DFT results

1. MgSc2InN [P4/mmm], neutral H interstitial, 30-atom cell: r2SCAN meta-GGA maximum host-atom displacement Δr_max 0.116 Å
2. Ga₄N₂PAs [Cm, monoclinic], Asᵢ[0] center, supercell size: 32 atoms: r2SCAN meta-GGA maximum host-atom displacement Δr_max 3.479 Å
3. VW7 [P4/mmm], neutral H interstitial, 32-atom cell: r2SCAN meta-GGA maximum host-atom displacement Δr_max 0.072 Å
4. SnSi₃C [C2/m, monoclinic], Vac_Si[0] center (next to 1 C), supercell size: 30 atoms: DFT (PBEsol) maximum host-atom displacement Δr_max 0.472 Å
5. Ca₅MgGa₂ [Fmmm, orthorhombic], Vac_Ga[0] center, supercell size: 32 atoms: r2SCAN meta-GGA maximum host-atom displacement Δr_max 0.182 Å
6. V3Zn2N [P4132], neutral Zn-on-V antisite, 24-atom cell: r2SCAN meta-GGA maximum host-atom displacement Δr_max 0.128 Å
7. Cs2SrMnBr6 [P-3m1], neutral Br interstitial, 30-atom cell: r2SCAN meta-GGA maximum host-atom displacement Δr_max 0.823 Å
8. LiBaInCl₆ [P312, trigonal], Oᵢ[0] center, supercell size: 27 atoms: HSE06 hybrid DFT maximum host-atom displacement Δr_max 0.839 Å
9. MgZn7S4Se4 [P1], neutral Se interstitial, 32-atom cell: r2SCAN meta-GGA maximum host-atom displacement Δr_max 1.207 Å
10. Ag₆Mo₂O₇F₃Cl [P3m1, trigonal], Vac_O[0] center (site 1 of 3), supercell size: 38 atoms: DFT (PBEsol) maximum host-atom displacement Δr_max 0.605 Å
11. Ba₆Ga₅N [R-3c, rhombohedral], Oᵢ[0] center, supercell size: 24 atoms: r2SCAN meta-GGA maximum host-atom displacement Δr_max 0.329 Å
12. YScGe2O7 [C2], neutral O vacancy (site 2 of 4), 33-atom cell: HSE06 hybrid DFT maximum host-atom displacement Δr_max 0.269 Å